Computed values

With EAM (force field), we obtain for the (110) surface plane of TaAu$_2$Cu (P4/mmm, No. 123) (d$_{slab}$ = 8.2 Å) an E$_{surf}$ of 1.2 J/m2. With DFT-PBEsol, we obtain for RbKAgAs (P2$_1$/m, No. 11) an atomic volume of 30 A^3/atom. Calculations on a (11$\bar{2}$0)-oriented film of BaRhCu$_2$ (~8 Å thick, indexed on the ordered crystal's axes, outermost Cu replaced by Ni) with DFT-HSE06 (remark: doubtful: the run may have ended in a false, metastable or unconverged electronic or spin state) yield a work function Φ of 3.0 eV. With DFT-HSE06, we obtain for a neutral Nb vacancy defect ($\mathrm{Vac_{Nb}}$) (next to 4 As and 2 P) in ordered NbAs$_{0.5}$P$_{0.5}$ (Pc, No. 7) (32-atom host supercell) a calculated highest occupied to lowest unoccupied eigenvalue gap of 0.000 eV. With DFT-HSE06, we obtain for O substituting for F (next to 8 F, 1 La, 1 Na and 2 Sr) in NaSrLaF6 (P3) (5.56% O) a unit-cell edge length a of 6.247 Å, a c-axis lattice parameter of 3.850 Å, a doped-site bond distance d$_{avg}$, averaged over the 12 nearest neighbours of 2.799 Å and a relative change in mean atomic volume of 0.697 %. Calculations on Ge$_2$As$_2$Te$_5$ (P$\bar{3}$m1, No. 164) with r2SCAN+rVV10 yield a calculated widest gap in the density of states around E$_F$ of 0.299 eV and a calculated highest occupied to lowest unoccupied eigenvalue gap of 0.299 eV. With r2SCAN+SOC, we obtain for the (010) surface plane of Ti$_2$W (P2$_1$/m, No. 11) (d$_{slab}$ = 6.7 Å) a work function Φ of 4.6 eV. Calculations on the (001) surface plane of CaNi$_4$Si$_6$ (I$\bar{4}$2m, No. 121) (d$_{slab}$ = 8.4 Å) with DFT (LDA) (remark: doubtful: it includes the strain energy of another functional's geometry) yield an E$_{surf}$ of 1.4 J/m2. Calculations on PdAgZn$_2$ (Fm$\bar{3}$m, No. 225) with r2SCAN+D3(BJ) yield an E$_f$ of -0.3 eV atom⁻¹. Calculations on a (10$\bar{1}$0)-oriented film of MgSc$_3$In$_2$ (t$_{film}$ ≈ 9 Å, surface ∥ parent {211}_cubic, outermost In → Ga) with DFT-PBEsol yield a work function Φ of 3.6 eV. With DFT-HSE06, we obtain for a (101)-oriented film of BaCo$_2$Si$_2$ (~11 Å thick, indexed on the ordered crystal's axes, outermost Si replaced by Pb) a work function Φ of 3.9 eV. With rSCAN, we obtain for Mg4BiSbP2O12 (Amm2) (remark: doubtful: it includes the strain energy of another functional's geometry) an E$_f$ of -2.6 eV atom⁻¹. With PET-OMat-S (machine-learned potential), we obtain for a neutral Rh vacancy defect ($\mathrm{Vac_{Rh}}$) in BaIrRhSi$_2$ (I$\bar{4}$m2, No. 119) (25-atom host supercell, chemical potentials taken from the elemental phases) an E$_{form}$ of 2.4 eV. Calculations on Cs$_3$IrH$_6$ (Fm$\bar{3}$m, No. 225) with DFT-PBEsol (remark: without LO-TO splitting) yield a highest-frequency Γ mode without LO–TO splitting of 2048 cm^-1. With PET-MAD-S 1.6 (machine-learned potential), we obtain for Se substituting for Sb in RaCdSbF (P4/nmm) (1 in 8) a substitutional energy of -0.8 eV. Calculations on YLuW$_2$N$_6$ (C2/c, No. 15) with SevenNet-l3i5 (machine-learned potential) yield an isotropic shear modulus μ (Hill approximation) of 37.20 GPa, an isotropic Young's modulus in the Voigt–Reuss–Hill (VRH) scheme of 99.35 GPa, an ω$_{max}$(Γ) of the simulation cell of 950.3 cm^-1, a ΔH$_{mix}$ relative to YWN$_3$ (C2/c) and LuWN$_3$ (C2/c) of 7.142 meV per atom, a ν$_{VRH}$ of 0.336 and a longitudinal sound velocity v$_l$ (polycrystalline) of 4.457 km s⁻¹. With PET-OMAD-S (machine-learned potential), we obtain for S replacing N ($\mathrm{S_{N}}$) (site 5 of 6) in BaWN$_3$ (P1, No. 1) (substitution level 1/18) a substitutional energy of 0.1 eV. Calculations on Si replacing Ge ($\mathrm{Si_{Ge}}$) in Hf$_3$Ge (P1, No. 1) (substitution level 1/8) with DFT-r2SCAN yield a substitutional energy of -0.1 eV. With DFT-PBEsol, we obtain for RuRh$_2$Co (R$\bar{3}$m, No. 166) a compression modulus of 283 GPa. With DFT-PBEsol, we obtain for Sb replacing Ta ($\mathrm{Sb_{Ta}}$) in ferroelectric LiTaO$_3$ (R3c, No. 161) (substitution level 1/14) a substitutional energy of 5.2 eV. Calculations on As substituting for S (site 2 of 2) in a sheet of Mo2S2SeTe (8.33% As) with DFT (LDA) yield a calculated widest gap in the density of states around E$_F$ of 1.190 eV and a calculated highest occupied to lowest unoccupied eigenvalue gap of 0.000 eV. With DFT-r2SCAN, we obtain for Y replacing La ($\mathrm{Y_{La}}$) (site 1 of 2) in CaLa$_2$Ir (R3m, No. 160) (substitution level 1/14) a DOS near E$_F$ (about ±0.4 eV) of 0.953 states/eV per atom. With DFT-r2SCAN, we obtain for a neutral Pd vacancy defect ($\mathrm{Vac_{Pd}}$) (next to 3 Co and 9 Pd) in Co$_2$Pd$_3$ (R$\bar{3}$m, No. 166) (35-atom host supercell) (remark: doubtful: the cells may differ in a second way, such as a distortion that only some of them made, so their differences needn't come from the stated change) a maximum atomic displacement in the host lattice of 0.164 Å. With DFT-r2SCAN, we obtain for PdPtPTe$_3$ (C2/m, No. 12) a Pd–neighbour distance averaged over the 6 closest atoms of 2.612 Å and a Pt–neighbour distance averaged over the 6 closest atoms of 2.650 Å.